First-principles data

crystal  symmetry  theory  result
Cs2PtBr4  P4/mmm  r2SCAN + SOC  VB spin splitting 0.00 meV; spin-splitting parameter α of the valence band 0.00 eV Å; CB spin splitting 0.00 meV; SOC-induced spin-splitting parameter α (conduction band) 0.00 eV Å
Mg6HfO8  Fm-3m  r2SCAN + SOC  VB spin splitting 0.00 meV; spin-splitting parameter α of the valence band 0.00 eV Å; CB spin splitting 0.00 meV; SOC-induced spin-splitting parameter α (conduction band) 0.00 eV Å
Ba5SnTe6  C2/m  r2SCAN + SOC  VB spin splitting 0.00 meV; spin-splitting parameter α of the valence band 0.00 eV Å; CB spin splitting 0.00 meV; SOC-induced spin-splitting parameter α (conduction band) 0.00 eV Å
InCl2  Pnna  r2SCAN + SOC  VB spin splitting 0.00 meV; spin-splitting parameter α of the valence band 0.00 eV Å; CB spin splitting 0.00 meV; SOC-induced spin-splitting parameter α (conduction band) 0.00 eV Å
C16H26Co2O4P2  P-1  r2SCAN + SOC  VB spin splitting 0.00 meV; spin-splitting parameter α of the valence band 0.00 eV Å; CB spin splitting 0.00 meV; SOC-induced spin-splitting parameter α (conduction band) 0.00 eV Å
Pd2S3  Pmmn  r2SCAN + SOC  VB spin splitting 0.00 meV; spin-splitting parameter α of the valence band 0.00 eV Å; CB spin splitting 0.00 meV; SOC-induced spin-splitting parameter α (conduction band) 0.00 eV Å
C8H9BrO2  Pnma  r2SCAN + SOC  VB spin splitting 0.00 meV; spin-splitting parameter α of the valence band 0.00 eV Å; CB spin splitting 0.00 meV; SOC-induced spin-splitting parameter α (conduction band) 0.00 eV Å
C6H12O4S  P21  r2SCAN + SOC  VB spin splitting 0.00 meV; CB spin splitting 0.00 meV